First-principles data

Calculations on Mo$_3$Ni (Pm$\bar{3}$n, No. 223) with TM yield a DOS near E$_F$ (about ±0.2 eV) of 1.065 states/eV per atom.
With DFT (LDA), we obtain for CoPt2Cu (Pmmm) a DOS near E$_F$ (about ±0.2 eV) of 0.944 states/eV per atom, an average Fermi velocity of 3.331 10⁵ m/s, a spin polarisation near the Fermi level of -49.85 % and a largest single-site spin moment (m$_{max}$) of 1.813 μB.